Calculated properties

1. tetragonal I1 Na1 O4 (I4₁/a), -1.2% uniaxial strain along [110]: LDA lowest zone-center optical phonon frequency (negative if imaginary) 91.19 cm⁻¹
2. rhombohedral Ag1 F2 Na1 (R3̄m): PBE+D3 (remark: doubtful) lowest zone-center optical phonon frequency (negative if imaginary) 80.72 cm⁻¹
3. triclinic Ag1 Au2 Cl8 Li1 (P1̄): SevenNet-0+D3(BJ) (machine-learned potential) lowest zone-center optical phonon frequency (negative if imaginary) 18.80 cm⁻¹
4. tetragonal Lu1 Ru2 Si2 (I4/mmm), on the lattice of LaRu2Si2: PBEsol lowest zone-center optical phonon frequency (negative if imaginary) 77.86 cm⁻¹
5. cubic Au3 In1 (Pm3̄m): PBEsol lowest zone-center optical phonon frequency (negative if imaginary) 54.64 cm⁻¹
6. rhombohedral Ge4 Mo1 Ni1 (R3̄m): PET-OMat-S (machine-learned potential) lowest zone-center optical phonon frequency (negative if imaginary) 85.04 cm⁻¹
7. anti-CdI2-type dititanium oxide (P3̄m1), -3% biaxial strain in the (0001) plane: PET-OMAD-S (machine-learned potential) lowest zone-center optical phonon frequency (negative if imaginary) 186.9 cm⁻¹
8. orthorhombic Mo1 Se9 Te2 (Cmmm): PET-MAD-S 1.6 (machine-learned potential) lowest zone-center optical phonon frequency (negative if imaginary) -289.5 cm⁻¹
9. cubic Ge2 O6 Ti1 Zr1 (Fm3̄m): BLYP lowest zone-center optical phonon frequency (negative if imaginary) -238.7 cm⁻¹
10. gamma-CuBr (F-43m), +3% biaxial strain in the (001) plane, other dimensions held: PBEsol lowest zone-center optical phonon frequency (negative if imaginary) 114.0 cm⁻¹
11. tetragonal Pb4 Pt1 Rh1 (I422): PET-OMAD-S (machine-learned potential) lowest zone-center optical phonon frequency (negative if imaginary) 48.76 cm⁻¹
12. SiGeO4 (Cmmm): PBE lowest zone-center optical phonon frequency (negative if imaginary) 184.9 cm⁻¹, mean high-frequency relative permittivity 3.942, long-wavelength refractive index n_∞ averaged over polarisation directions 1.986
13. Cd2SSe (P3m1): Stillinger-Weber (force field) lowest zone-center optical phonon frequency (negative if imaginary) 55.55 cm⁻¹
14. orthorhombic Co1 Pt1 (Imm2): EAM (force field) lowest zone-center optical phonon frequency (negative if imaginary) 85.66 cm⁻¹
15. polar orthorhombic zirconia, -0.5% biaxial strain in the (001) plane: PET-OMAD-S (machine-learned potential) lowest zone-center optical phonon frequency (negative if imaginary) 116.2 cm⁻¹
16. trigonal selenium (P3₁21), +1.2% biaxial strain in the (0001) plane: revPBE+D3(BJ) lowest zone-center optical phonon frequency (negative if imaginary) 133.7 cm⁻¹
17. cubic tantalum dihydride (Fm3̄m): LDA lowest zone-center optical phonon frequency (negative if imaginary) 1142 cm⁻¹
18. 1T-tin diselenide (P3̄m1), +1.5% uniaxial strain along [1-100]: PBE+D3(BJ) lowest zone-center optical phonon frequency (negative if imaginary) 123.8 cm⁻¹
19. LuPt4P2 (P42/mnm): SevenNet-l3i5 (machine-learned potential) lowest zone-center optical phonon frequency (negative if imaginary) -55.49 cm⁻¹
20. orthorhombic Bi1 Ga1 P1 Sb1 (Pmm2): PBEsol lowest zone-center optical phonon frequency (negative if imaginary) 42.45 cm⁻¹
21. orthorhombic Nb1 O8 Ti3 (Pmm2): MACE-MPA-0 (machine-learned potential) lowest zone-center optical phonon frequency (negative if imaginary) 28.08 cm⁻¹
22. 2H-tungsten disulfide, +1.5% biaxial strain in the (0001) plane: GFN1-xTB (tight binding) lowest zone-center optical phonon frequency (negative if imaginary) 21.85 cm⁻¹
23. Co2NiAl6 (P-3m1): PET-OMat-S (machine-learned potential) lowest zone-center optical phonon frequency (negative if imaginary) 96.83 cm⁻¹
24. Rh2Pt (R32): MACE-MPA-0 (machine-learned potential) lowest zone-center optical phonon frequency (negative if imaginary) 80.22 cm⁻¹
25. orthorhombic Al2 Bi1 La1 O6 (Imm2): MACE-MPA-0 (machine-learned potential) lowest zone-center optical phonon frequency (negative if imaginary) -55.12 cm⁻¹
26. tetragonal B1 Cl1 N2 Na4 (P4/mmm), on the lattice of Cu4BN2Cl: PET-MAD-S 1.6 (machine-learned potential) lowest zone-center optical phonon frequency (negative if imaginary) 49.06 cm⁻¹
27. monoclinic Mo3 N4 Ti1 (C2/m): PET-OMAD-S (machine-learned potential) lowest zone-center optical phonon frequency (negative if imaginary) 172.4 cm⁻¹
28. hexagonal Ni2 Pd1 (P6̄m2): EAM (force field) lowest zone-center optical phonon frequency (negative if imaginary) 45.70 cm⁻¹
29. tetragonal strontium titanate (I4/mcm), -3% biaxial strain in the (001) plane, other dimensions held: rigid-ion Morse (force field) (remark: doubtful) lowest zone-center optical phonon frequency (negative if imaginary) 191.6 cm⁻¹
30. trigonal titanium disulfide (P3̄m1), +1% biaxial strain in the (0001) plane: LDA lowest zone-center optical phonon frequency (negative if imaginary) 183.3 cm⁻¹
31. ReO3-type tungsten trioxide, -1% biaxial strain in the (110) plane: PBE lowest zone-center optical phonon frequency (negative if imaginary) -291.7 cm⁻¹
32. Ga3AlP3Sb (Pmm2): GFN1-xTB (tight binding) lowest zone-center optical phonon frequency (negative if imaginary) 40.31 cm⁻¹